Within HSE06, cubic Cd1 F6 Na1 Rb2 (space group Fm-3m, cubic) is found to have a theoretical band gap of 0.5 eV.
tetragonal Ag2 K1 S4 Sb1 (space group I-42m, tetragonal) (on the r2SCAN+rVV10 structure) was studied in evGW0, where its theoretical band gap equals 1.8 eV.
Within HSE06, Mg2ScI6 (space group P-1) is found to have a theoretical band gap of 1.4 eV.
Within GW (G0W0@r²SCAN), rhombohedral silver bismuth sulphide (space group R-3m, rhombohedral) is found to have a theoretical band gap of 1.1 eV. Experimentally, AgBiS2 (phase not stated) has a band gap of 0.9 eV (reflectivity).
Within MS2, MgAgAs-type hafnium nickel stannide is found to have a theoretical band gap of 0.4 eV. In experiments on it, the band gap is 0.22 eV (half-Heusler, approximate, undoped).
Within HSE06, rhombohedral I1 O12 Y6 (space group R-3, rhombohedral) is found to have a theoretical band gap of 1.3 eV.
monoclinic B8 La2 O15 (space group P2/c, monoclinic) was studied in GW (G0W0@r²SCAN), where its theoretical band gap equals 8.2 eV.
Within HSE06, orthorhombic Bi1 Cr2 O8 Ti1 (space group Cmmm, orthorhombic) is found to have a theoretical band gap of 0.7 eV.